Simulation summary

According to HSE06 on r2SCAN+rVV10 geometries, In-substituted Pbca ZrO2 (antipolar orthorhombic), In/(all cations) = 6.25%, compensating O vacancy site fraction = 1.56% (clamped to the polar phase's (001) plane at 0% biaxial strain, in its own lowest orientation, one quasi-random Zr30In2O63 cell) (remark: not checked against measurements) has a highest filled level relative to the polar Pca21 film's (aligned at the anions) of -0.12 eV and a lowest empty level relative to the polar Pca21 film's (aligned at the anions) of -0.13 eV.

At the HSE06 on r2SCAN+rVV10 geometries level, vacancy-compensated La-doped Pca2₁ ZrO2, La on 6.25% of cation sites and vacancies on 1.56% of O sites (clamped to the polar phase's (111) plane at -1% biaxial strain, in its own lowest orientation, one quasi-random Zr30La2O63 cell) (remark: not checked against measurements) shows a highest filled level relative to the polar Pca21 film's (aligned at the anions) of 0.00 eV and a lowest empty level relative to the polar Pca21 film's (aligned at the anions) of 0.00 eV.

According to HSE06 on r2SCAN+rVV10 geometries, ZrO2:Sn (6.25 cat%) in the monoclinic P21/c phase (clamped to the polar phase's (111) plane at -2% biaxial strain, in its own lowest orientation, one quasi-random Zr30Sn2O64 cell) (remark: not checked against measurements; the monoclinic phase is strongly distorted) has a highest filled level relative to the polar Pca21 film's (aligned at the anions) of -0.12 eV and a lowest empty level relative to the polar Pca21 film's (aligned at the anions) of 0.08 eV.

According to HSE06 on r2SCAN+rVV10 geometries, P42/nmc-phase ZrO2 (tetragonal) (clamped to the polar phase's (101) plane at 0% biaxial strain, in its own lowest orientation) (remark: not checked against measurements) has a highest filled level relative to the polar Pca21 film's (aligned at the anions) of -0.21 eV and a lowest empty level relative to the polar Pca21 film's (aligned at the anions) of 0.00 eV.

According to HSE06 on r2SCAN+rVV10 geometries, antiferroelectric orthorhombic (Pbca) HfO2 doped with nitrogen at 3.12% of the anion sites and compensated by vacancies at 1.56% of the oxygen sites (clamped to the polar phase's (111) plane at +2% biaxial strain, in its own lowest orientation, Hf32O61N2 cell) (remark: not checked against measurements) has a highest filled level relative to the polar Pca21 film's (aligned at the anions) of -0.02 eV and a lowest empty level relative to the polar Pca21 film's (aligned at the anions) of 0.04 eV.

At the HSE06 on r2SCAN+rVV10 geometries level, monoclinic (P21/c) HfO2 with La on 6.25% of the cation sites and compensating vacancies on 1.56% of the O sites (clamped to the polar phase's (111) plane at +2% biaxial strain, in its own lowest orientation, one quasi-random Hf30La2O63 cell) (remark: not checked against measurements) shows a highest filled level relative to the polar Pca21 film's (aligned at the anions) of -0.06 eV and a lowest empty level relative to the polar Pca21 film's (aligned at the anions) of 0.01 eV.

According to HSE06 on r2SCAN+rVV10 geometries, ZrO2 in the tetragonal P42/nmc structure with Er replacing 6.25% of the cations, charge-balanced by vacancies on 1.56% of the O sites (clamped to the polar phase's (001) plane at 0% biaxial strain, in its own lowest orientation, one quasi-random Zr30Er2O63 cell) (remark: not checked against measurements; 4f levels left out) has a highest filled level relative to the polar Pca21 film's (aligned at the anions) of -0.12 eV and a lowest empty level relative to the polar Pca21 film's (aligned at the anions) of 0.63 eV.

According to HSE06 on r2SCAN+rVV10 geometries, ZrO2 in the tetragonal P42/nmc structure with Zn replacing 3.12% of the cations, charge-balanced by vacancies on 1.56% of the O sites (clamped to the polar phase's (111) plane at 0% biaxial strain, in its own lowest orientation, one quasi-random Zr31ZnO63 cell) (remark: not checked against measurements) has a highest filled level relative to the polar Pca21 film's (aligned at the anions) of -0.20 eV and a lowest empty level relative to the polar Pca21 film's (aligned at the anions) of 0.33 eV.

At the HSE06 on r2SCAN+rVV10 geometries level, Ti-substituted Pca2₁ ZrO2, 12.5% of cation sites (clamped to the polar phase's (001) plane at +2% biaxial strain, in its own lowest orientation, one quasi-random Zr28Ti4O64 cell) (remark: not checked against measurements) shows a highest filled level relative to the polar Pca21 film's (aligned at the anions) of 0.01 eV and a lowest empty level relative to the polar Pca21 film's (aligned at the anions) of -0.01 eV.

At the HSE06 on r2SCAN+rVV10 geometries level, polar orthorhombic (Pca21) Hf0.5Zr0.5O2 with Sr on 6.25% of the cation sites and compensating vacancies on 3.12% of the O sites (clamped to the polar phase's (111) plane at 0% biaxial strain, in its own lowest orientation, one quasi-random Hf15Zr15Sr2O62 cell) (remark: not checked against measurements) shows a highest filled level relative to the polar Pca21 film's (aligned at the anions) of 0.00 eV and a lowest empty level relative to the polar Pca21 film's (aligned at the anions) of 0.00 eV.